Computed values

formula; symmetry; system; theory; remark; result
monoclinic HfO2; P21/c; C on O's site next to Mg on Hf's site, charge 0, spin 1, on the O site with 3 Hf at a mean 2.08 Å, about C1 symmetry, nucleus: Mg with 6 O at 1.99 to 2.31 Å and 1 C at 2.36 Å, part of the defect, 2.36 Å from the atom with the most spin; DD-PBE0 on HSE06 geometries; "the ground state is unsure; the sign means little, as η is near 1"; ²⁵Mg quadrupolar coupling constant CQ 4.01 MHz
periclase (magnesia); -; platinum atom occupying a magnesium lattice site, charge +1, spin 1/2, about D4h symmetry, nucleus: Mg with 6 O at 2.02 to 2.11 Å, 4.28 Å from the atom with the most spin, mean of 2 alike; DD-PBE0 on HSE06 geometries; -; "²⁵Mg quadrupolar coupling constant CQ -4.30 MHz; Voronoi spin population of the atom 0.010 electrons"
cubic indium sesquioxide; -; magnesium atom occupying an indium lattice site neighboring a zirconium atom occupying an indium lattice site, charge +1, spin 1/2, on the In site with 6 O at a mean 2.18 Å and the In site with 6 O at a mean 2.19 Å, about C1 symmetry, nucleus: Mg with 6 O at 2.12 to 2.20 Å, part of the defect, 2.19 Å from the atom with the most spin; PBEsol on HSE06 geometries; -; "²⁵Mg quadrupolar coupling constant CQ 5.46 MHz; Voronoi spin population of the atom -0.003 electrons"
4H-carborundum; No. 186; carbon-on-silicon antisite neighboring a magnesium atom occupying a silicon lattice site, 4H polytype, charge 0, spin 1, on the hexagonal site of Si and the quasi-cubic site of Si, about C1 symmetry, nucleus: Mg with 4 C at 2.09 to 2.21 Å, part of the defect, 3.12 Å from the atom with the most spin; r2SCAN on HSE06 geometries; the ground state is unsure; "²⁵Mg quadrupolar coupling constant CQ -8.88 MHz; Voronoi spin population of the atom 0.051 electrons"
β-trisilicon tetranitride; -; magnesium atom occupying a silicon lattice site neighboring interstitial oxygen, charge -1, spin 1/2, about Cs symmetry, nucleus: Mg with 4 N at 1.91 to 2.22 Å and 1 O at 2.25 Å, part of the defect, 2.25 Å from the atom with the most spin; HSE06 hybrid DFT; -; "²⁵Mg quadrupolar coupling constant CQ 26.8 MHz; EFG asymmetry parameter η 0.12; Voronoi spin population of the atom 0.008 electrons; spin-up minus spin-down s occupation in the atom's PAW sphere -0.001 electrons; Np↑ − Np↓ in the atom's PAW sphere -0.002 electrons; d-projected spin magnetization within the atom's PAW sphere 0.002 electrons"
wurtzite gallium(III) nitride; No. 186; iron atom occupying a gallium lattice site neighboring a magnesium atom occupying a gallium lattice site, charge -1, spin 5/2, about Cs symmetry, nucleus: Mg with 4 N at 2.03 to 2.05 Å, part of the defect, 3.16 Å from the atom with the most spin; PBEsol on HSE06 geometries; the sign means little, as η is near 1; ²⁵Mg quadrupolar coupling constant CQ -1.48 MHz
θ-aluminium oxide; -; hafnium atom occupying an aluminum lattice site neighboring a magnesium atom occupying an aluminum lattice site, charge -1, spin 1/2, on the Al site with 6 O at a mean 1.93 Å and the Al site with 6 O at a mean 1.93 Å, about C1 symmetry, nucleus: Mg with 6 O at 1.97 to 2.19 Å, part of the defect, 3.15 Å from the atom with the most spin; HSE06 hybrid DFT; -; "²⁵Mg quadrupolar coupling constant CQ 6.45 MHz; EFG asymmetry parameter η 0.45; Voronoi spin population of the atom 0.000 electrons"